Q: What does r2SCAN meta-GGA give for YInS$_{3}$ in #36?
A: The mean electron effective mass is 0.45 electron masses.

Q: What does r2SCAN meta-GGA give for Zr3Co2Cu in P4/mmm (+1% biaxial strain in the (001) plane)?
A: The strain normal to the (001) plane is -1.076 %.

Q: What does r2SCAN meta-GGA give for KLaSn$_{2}$O$_{6}$ in #121 (under biaxial strain of -1% in the (001) plane)?
A: The energy relative to the unstrained cell is 2.717 meV/atom and the mean in-plane stress, positive in tension is -3.030 GPa.

Task: estimate the PBEsol+D3(BJ) result for ordered Cd$_{0.5}$Zn$_{0.5}$Se in #156.
Answer: hole mass (harmonic mean over directions) 0.204 m_e

Q: What does rev-vdW-DF2 give for PbZnSSe in #160?
A: The mean electron effective mass is 0.65 electron masses.

Q: What does DSH give for TlVF8 in Amm2 (on the lattice of TlNbF8)?
A: The onset of strong absorption (10 per μm) is 7.239 eV, the reflectance at 589 nm is 5.462 %, the refractive index at 589 nm is 1.610, the extinction coefficient at 589 nm is 0.000, the refractive index at 193 nm is 1.915 and the extinction coefficient at 193 nm is 0.000.

Task: estimate the r2SCAN meta-GGA result for IrAu$_{7}$ in #225.
Answer: bulk modulus 175 GPa

Task: estimate the r2SCAN meta-GGA result for Ba$_{2}$AlNbO$_{6}$ in #225 (under biaxial strain of -1% in the (111) plane).
Answer: energy relative to the unstrained cell 3.547 meV/atom and mean in-plane stress, positive in tension -4.183 GPa

Q: What does BEEF-vdW give for YVOSe$_{2}$ in #12 (ferromagnetic (001) sheets with alternating magnetization) (remark: doubtful: it includes the strain energy of another functional's geometry)?
A: The energy relative to the ferromagnetic start is 36.03 meV per V atom.

Task: estimate the HSE06 hybrid DFT result for Ta4Ir5Sb5 in I-4.
Answer: lattice constant a 9.691 Å, lattice constant c 6.193 Å, density 13.10 g/cm³ and mean distance to the nearest neighbour 2.600 Å

Task: estimate the r2SCAN meta-GGA result for Pb2Hg2SSe3 in P3m1.
Answer: mean electron effective mass 0.22 electron masses

Q: What does HSE06 hybrid DFT give for Ni$_{8}$B$_{3}$C in #89 (under biaxial strain of -1.2% in the (110) plane)?
A: The calculated band gap is 0.00 eV.